[r2SCAN meta-GGA] LaSbO (C2/m): real part of the dielectric constant at a wavelength of 633 nm = 3.9, absorptive part ε2 of the complex permittivity for 633 nm light = 4.2
[r2SCAN meta-GGA] intermetallic Sc2MgIn3 (Cmmm, orthorhombic): real part of the dielectric constant at a wavelength of 633 nm = 2.4, absorptive part ε2 of the complex permittivity for 633 nm light = 24